First-principles data

At the HSE06 on r²SCAN+rVV10 geometries level, an unsupported 6-cation-layer ZrO2 (100) slab cleaved from the monoclinic P21/c phase (exchange of one O for 2 Cl on both faces, 1 per face per 28 Å² cell) (remark: not checked against measurements; the k-mesh can miss a band edge) shows an electron affinity measured from the bulk E_C to the mean of the two surface vacuum levels of 4.44 eV. According to r²SCAN+rVV10, a free-standing (110) film of 6 cation layers cut from tetragonal (P42/nmc) Hf0.5Zr0.5O2 (indexed on a 3.6 × 3.6 × 5.2 Å cell, Hf and Zr in alternate planes, with 2 H2O taken up on each face per 26 Å² cell) (remark: not checked against measurements; it may have no barrier to the lower form; sensitive to the arrangement of H; only metastable; the k-mesh can miss a band edge) has an electron affinity measured from the bulk E_C to the mean of the two surface vacuum levels of 1.23 eV. According to r²SCAN+rVV10, a vacuum-separated HfO2 (101) slab containing 8 cation planes and constructed from the non-centrosymmetric orthorhombic structure (space group Pca2_1) (1 adsorbed H2O per face in a 36 Å² cell, negative face given 1 H⁺ taken from the positive face, polar direction c) (remark: not checked against measurements; sensitive to the arrangement of H; the k-mesh can miss a band edge) has an electron affinity (EA) based on the bulk conduction band edge, on the face with positive polarisation charge of 1.46 eV and an E_ea relative to the bulk conduction-band edge (negatively polarised face) of 1.72 eV.